Simulation summary

With DD-RSH-CAM, we obtain for S_O in ferroelectric orthorhombic zirconia (Wyckoff 4a site, coordinated by 3 Zr and 1 O, mean neighbour distance 2.23 Å) (remark: this charge state isn't settled) a d_min(S–O), q = +4 of 1.56 Å, a S off-site displacement, q = +4 of 1.22 Å, a d_min(S–O), q = +2 of 1.65 Å, a S off-site displacement, q = +2 of 0.24 Å, a d_min(S–Zr), q = 0 of 2.37 Å and a S off-site displacement, q = 0 of 0.45 Å.